According to r2SCAN meta-GGA, the C-H pair (C off-centre on a vacant Ni site and interstitial H) in NiSi (Pnma) (MnP type structure, 96-site supercell, 2.57 Å apart, sharing 1 host neighbour, C beside 4 Si and 1 Ni, H beside 2 Ni and 2 Si) has a minimum H-Ni distance of 1.75 Å.